Computed values

transition-state theory on r²SCAN+rVV10 gives the etch step (*CH2)SiF3 + HCl(g) → *CH3 + SiClF3(g) (HCl breaking the last Si-C back bond) on α-cristobalite SiO2(101) with 4.9 single silanols per nm² (1.63 nm² cell) (remark: this method missed its lab check on barriers) a base-10 logarithm of the reaction rate in s⁻¹ per unoccupied site, starting from the gaseous reactant at 1 Torr and 25 °C of -24.9, a base-10 logarithm of the reaction rate in s⁻¹ per unoccupied site, starting from the gaseous reactant at 1 Torr and 250 °C of -13.3, a base-10 logarithm of the reaction rate in s⁻¹ per unoccupied site, starting from the gaseous reactant at 1 Torr and 600 °C of -7.1, a decadic logarithm of the barrier-crossing rate constant in s⁻¹ from the adsorbed state at 25 °C of -22.1, a decadic logarithm of the barrier-crossing rate constant in s⁻¹ from the adsorbed state at 250 °C of -7.6 and a decadic logarithm of the barrier-crossing rate constant in s⁻¹ from the adsorbed state at 600 °C of 0.0. HSE06-D3//r²SCAN+rVV10 predicts that WCl5 on a-Al2O3 with 7.2 F per nm² (not dissociated, surface concentration 0.90E14 cm-2) (remark: not checked against measurements; partly dissociated, with a bond stretched by over 18%; one small patch, and a learned potential made the glass; the surface is metastable, as it has a lower form; a bond of the surface opens) has an Ead (negative values indicate attraction to the surface) of -2.45 eV.